An O atom (bonded to 1 In and 2 Zn; to 1 In and 3 Zn without the defect; 3.34 Å from the defect) at interstitial H (charge -1; as a hydroxyl; nearest metals Zn at 2.3 Å, Ga at 2.4 Å, Zn at 2.6 Å, Ga at 2.7 Å and Zn at 2.7 Å) in non-crystalline InGaZnO₄ was studied in DFT-r2SCAN (remark: not checked against measurements; a learned potential made the glass; the structure isn't a minimum in HSE06; it may ionize in a larger cell; metals trap two of the electrons, and in HSE06 such forms are almost never as stable as charge +1; includes a lasting rearrangement of the glass; without the cell's charged background, about 0.2 eV higher per unit of positive charge; with the core hole its sign may differ), where its O 1s binding energy shift without final-state effects, relative to the O average in the defect-free film equals -0.49 eV and its initial-state contribution to the O 1s binding energy shift, referenced to the same atom with no defect present equals -0.03 eV. Within DFT-r2SCAN, an O atom (bonded to 1 In and 3 Zn; 3.66 Å from the defect) at an O vacancy holding two H (charge +2; as one H on metal and a hydroxyl; the missing O was bonded to 3 In and 1 Zn; nearest metals Zn at 1.9 Å, In at 2.0 Å, In at 2.3 Å, In at 2.9 Å and Zn at 3.7 Å) in amorphous indium gallium zinc oxide with an atomic ratio of In:Ga:Zn = 1:1:2 (remark: not checked against measurements; a learned potential made the glass; without the cell's charged background, about 0.2 eV higher per unit of positive charge; with the core hole its sign may differ) is found to have an O 1s binding energy shift without final-state effects, relative to the O average in the defect-free film of 0.19 eV and an initial-state contribution to the O 1s binding energy shift, referenced to the same atom with no defect present of 0.08 eV. An O atom (bonded to 2 Ga and 1 Zn; 3.81 Å from the defect) at interstitial H (charge +1; as a hydroxyl; nearest metals Zn at 2.4 Å, In at 2.5 Å, In at 2.8 Å, Ga at 2.9 Å and Zn at 2.9 Å) in amorphous indium gallium zinc oxide with an atomic ratio of In:Ga:Zn = 1:3:2 was studied in DFT-r2SCAN (remark: not checked against measurements; a learned potential made the glass; without the cell's charged background, about 0.2 eV higher per unit of positive charge; with the core hole its sign may differ), where its O 1s binding energy shift without final-state effects, relative to the O average in the defect-free film equals 0.20 eV and its initial-state contribution to the O 1s binding energy shift, referenced to the same atom with no defect present equals 0.06 eV. Within DFT-r2SCAN, an O atom (bonded to 4 In; to 3 In without the defect; 2.70 Å from the defect) at interstitial H (charge -1; as H on metal; nearest metals In at 1.8 Å, In at 2.7 Å, In at 2.7 Å, In at 3.1 Å and In at 3.1 Å) in amorphous indium gallium zinc oxide with an atomic ratio of In:Ga:Zn = 10:1:1 (remark: not checked against measurements; a learned potential made the glass; usually not the lowest form at this charge; without the cell's charged background, about 0.2 eV higher per unit of positive charge; with the core hole its sign may differ) is found to have an O 1s binding energy shift without final-state effects, relative to the O average in the defect-free film of -0.06 eV and an initial-state contribution to the O 1s binding energy shift, referenced to the same atom with no defect present of 0.03 eV. An O atom (bonded to 2 In, 1 Ga and 1 Zn; 2.92 Å from the defect) at interstitial H (charge -1; as H on metal; nearest metals Ga at 1.8 Å, In at 2.0 Å, Zn at 2.5 Å, In at 3.1 Å and Ga at 3.2 Å) in amorphous In-Ga-Zn oxide (In:Ga:Zn = 2:1:1) was studied in DFT-r2SCAN (remark: not checked against measurements; a learned potential made the glass; usually not the lowest form at this charge; without the cell's charged background, about 0.2 eV higher per unit of positive charge; with the core hole its sign may differ), where its O 1s binding energy shift without final-state effects, relative to the O average in the defect-free film equals 0.17 eV and its initial-state contribution to the O 1s binding energy shift, referenced to the same atom with no defect present equals -0.14 eV. Within DFT-r2SCAN, an O atom (neighbours Ga at 1.87 Å (which has 4 O), In at 2.15 Å (6 O), In at 2.19 Å (6 O); 3.26 Å from the defect) at an O vacancy (charge +2; the missing O was bonded to 1 In and 2 Ga; nearest metals Ga at 1.8 Å, In at 2.3 Å, Ga at 2.7 Å, Ga at 2.8 Å and In at 3.2 Å) in amorphous In-Ga oxide (In:Ga = 1:1) (remark: not checked against measurements; a learned potential made the glass; includes a lasting rearrangement of the glass; without the cell's charged background, about 0.2 eV higher per unit of positive charge; with the core hole its sign may differ) is found to have an O 1s binding energy shift without final-state effects, relative to the O average in the defect-free film of -0.73 eV and an initial-state contribution to the O 1s binding energy shift, referenced to the same atom with no defect present of -0.56 eV.